Calculated properties

low-density amorphous InGaZnO4 (4.75 g/cm³), In atom (neighbours O at 2.16, 2.20, 2.34, 2.44 and 2.47 Å; nearest metal Ga at 3.06 Å; 2.06 Å from the defect) with the most spin in its sphere at an O vacancy (charge +1; the missing O was bonded to 1 In and 3 Zn; nearest metals In at 2.1 Å, Zn at 2.1 Å, Zn at 2.4 Å, Zn at 3.0 Å and Zn at 3.1 Å) / LAK on r²SCAN geometries (remark: not checked against measurements; a learned potential made the glass; it may ionize in a larger cell; the isotropic part lacks core polarization; this form is never the stable one in HSE06) / ¹¹⁵In isotropic hyperfine coupling constant 4876 MHz / smallest-magnitude eigenvalue of the In-115 hyperfine matrix 4819 MHz / principal ¹¹⁵In hyperfine coupling constant of intermediate magnitude 4821 MHz / principal value of A(¹¹⁵In) with the largest magnitude 4989 MHz
amorphous In-Zn oxide (In:Zn = 1:2), In atom (neighbours O at 2.03, 2.08 and 2.13 Å; nearest metal Zn at 2.66 Å; 3.22 Å from the defect) with the most spin in its sphere at an O vacancy holding one H (charge 0; as H on metal; the missing O was bonded to 3 Zn; nearest metals Zn at 1.6 Å, Zn at 1.7 Å, Zn at 2.8 Å, Zn at 3.1 Å and In at 3.2 Å) / HSE06 on r²SCAN geometries (remark: not checked against measurements; a learned potential made the glass; this method's Ga and In couplings were 30 to 70% too small in two measured radicals; the isotropic part lacks core polarization; this form is never the stable one in HSE06) / ¹¹⁵In isotropic hyperfine coupling constant 2078 MHz / smallest-magnitude eigenvalue of the In-115 hyperfine matrix 1973 MHz / principal ¹¹⁵In hyperfine coupling constant of intermediate magnitude 1975 MHz / principal value of A(¹¹⁵In) with the largest magnitude 2285 MHz